Computed values

HSE06 ΔSCF on r2SCAN+rVV10 geometries run on amorphous HfO2 with 6.7 OH per nm², In atom (bonded to 3 Cl, and to 2 O of the surface) of intact adsorbed InCl3, coverage 0.84 per nm² (remark: its lab check passed, but had no case like this; one small patch, and a learned potential made the glass; its calibration, in a metal, may not carry over) finished: In 3d5/2 BE (vs. E_vac of the adsorbate-free surface, one-point calibration to experiment) = 450.22 eV
r2SCAN ΔSCF on HSE06 geometries run on a-HfO2-coated a-SiO2, O atom (bonded to 1 O at 1.45 Å, 1 Si at 1.75 Å and 1 Hf at 2.33 Å; bonded to the added O; 1.7 Å into the amorphous SiO2 from the interface) at interstitial O (charge 0; 2.2 Å into the amorphous SiO2 from the interface) in a stack (remark: atoms' shifts narrowly missed their lab check; one small model of the interface; a final state kept from drawing electrons into an empty level) finished: ΔBE (O 1s, same atom, with defect minus without) = 1.49 eV
r2SCAN+rVV10 run on Ca-doped layered hexagonal ZnO (25% of cation sites, layers held flat), epitaxially strained to the (0001) plane of the wurtzite phase at +2% biaxial strain, single Zn36Ca12O48 SQS (remark: not checked against measurements) finished: energy relative to the wurtzite film = 90.6 meV per formula unit
G0W0@ωB97X-D3(BJ)//ωB97X-D3(BJ) run on gaseous GeH3(SiMe3), name: (trimethylsilyl)germane (remark: not checked against measurements) finished: BE of occupied level 9 (levels counted from the highest, degeneracies grouped) = 22.2 eV, BE of occupied level 10 (levels counted from the highest, degeneracies grouped) = 23.1 eV
RPBE on rescaled rev-vdW-DF2 geometries run on migration of atomic nitrogen out toward the stepped (10-15) face of ruthenium, least strongly bound atom of the N adlayer (4.9 nm⁻², 5 per cell), from its lowest-energy site within 2.15 Å below the surface to its lowest-energy adsorption site, other adatoms remaining on the surface (remark: not checked against measurements; a lower route may have been missed) finished: overall activation energy (no ZPE) = 0.40 eV
r2SCAN+rVV10//rev-vdW-DF2 run on reaction Rh(EtCp)(chd)* → Rh(chd)* + (EtCp)* on Rh(100), chd: 1,3-cyclohexadiene (remark: the same calculation in rev-vdW-DF2 missed its lab check; the path may rise further; only an estimate, as no saddle converged) finished: E_TS − E_IS, with the adsorbed reactant as initial state = 0.16 eV, transition-state energy referenced to the vapour-phase reactant = -2.17 eV
r2SCAN+rVV10//rev-vdW-DF2 run on the reaction Ir(C2H4)2(Cp)* → Ir(cyclo[CCHCHCHCH])(C2H4)2* + H* on Ir(111) precovered with 3.7 NH per nm², 1.61 nm² cell (remark: the same calculation in rev-vdW-DF2 missed its lab check on clean surfaces' barriers; the layer has a lower arrangement that the search missed; the layer rearranges into a lower form than its reference; the search may have missed a lower arrangement of the layer; any barrier to entering the layer is left out) finished: transition-state energy referenced to the vapour-phase reactant = -0.90 eV
r²SCAN run on monoclinic gallium oxide, Te_O, charge +2, on the O site with 3 Ga at 1.84 to 1.94 Å, atom: O with 2 Ga at 1.93 to 2.08 Å and 1 Te at 2.04 Å, 2.0 Å from the defect finished: ground-state Bader charge of O = -1.20 e, Δq_Bader(O) relative to the pristine bulk = 0.10 e
LDA on r2SCAN+rVV10 geometries run on wurtzite AlN(0001) film sandwiched between two Pt(111) electrodes under short-circuit boundary conditions, 8 cation planes thick, fcc Pt strained to fit the film, single domain, with 1/3 F added for each outermost cation at its top interface, polarized toward the top interface (remark: not checked against measurements; an electrode reconstructed; an electrode reconstructed in the reference capacitor; includes any change in the interface's reconstruction) finished: energy change from the stoichiometric interface (relative to F2 at 0 K, uncorrected) = -2.10 eV per F added
CCSD(T)//ωB97X-D3(BJ) run on the gas-phase ligand exchange SnHCl3 + SiH4 → SnH2Cl2 + SiH3Cl (remark: not checked against measurements) finished: ΔH_rxn at 298 K = -5.2 kJ mol⁻¹
r²SCAN run on Sn diffusion along the coincidence interface of Ru(0001) with Ti-terminated TiN(111), matched at 16:13 surface cells, rotated by 13.9°, TiN strained by 0.3% and 0.3% (remark: this method missed its lab check; an idealized interface) finished: energy of the segregated solute minus that at its most stable site in bulk Ru = -0.77 eV
LAK with a full core hole on r2SCAN geometries run on amorphous oxide with a metal composition of In:Ga:Zn = 1:4:1, O atom (neighbours Ga at 1.81 Å (which has 4 O), Ga at 1.94 Å (6 O), Ga at 1.98 Å (5 O)), defect-free quenched configuration #1, spectral broadening 1 eV, measured ZnO peak used as the energy calibration standard (remark: such values missed their lab check; a learned potential made the glass) finished: O K-edge absorption threshold (taken at a cross-section of 0.25 Mb) = 532.44 eV, O K-edge XAS centroid (528–548 eV) = 538.83 eV, photon energy of the 1st of 3 absorption maxima at the oxygen K edge = 534.6 eV, energy of the 2nd of 3 maxima in the oxygen K-edge X-ray absorption spectrum = 539.2 eV, O K-edge XAS peak energy E_peak (3rd of 3) = 540.9 eV